Formula, Case, Functional, Remark, Fermi-referenced Mo 3d5/2 XPS binding energy calibrated to a single measured peak [eV], Mo 3d5/2 binding energy shift relative to the substrate peak [eV]
clean Mo(110) surface, "surface Mo atom (bonded to 10 Mo, and to In of the adsorbate; level with the adsorbate-free surface's top heavy atom; one of 3 alike) beside intact adsorbed InMe3, coverage 0.89 per nm²", RPBE ΔSCF on r2SCAN+rVV10 geometries, "its lab check passed, but had no case like this; partly dissociated, with a bond stretched by over 18%; at best metastable, as a reacted form is lower", 227.65, -0.25